Sc2CuO4 in I4/mmm by HSE (remark: doubtful: it includes the strain energy of another functional's geometry) -> energy of formation -2.6 eV/atom
MnPtSi2 in P21, ferromagnetic configuration by r²SCAN -> density of states within about 0.2 eV of the Fermi level 0.423 states/eV per atom, spin polarisation near the Fermi level -16.88 %, largest spin moment on one atom 2.374 μB
Nb5Si3 in I4/mcm, 4 GPa by PBEsol+DMFT -> largest lasting moment of a d shell in the paramagnet 0.070 μB, largest instantaneous moment of a d shell 1.721 μB, mass enhancement of the quasiparticles 1.092
Ta3Nb4Rh6 in R-3m by PET-OMat-S (machine-learned potential) -> elastic constant C44 68.49 GPa, Poisson's ratio (Hill average) 0.323, longitudinal speed of sound in a polycrystal 5.319 km/s, transverse speed of sound in a polycrystal 2.722 km/s, elastic Debye temperature 357.4 K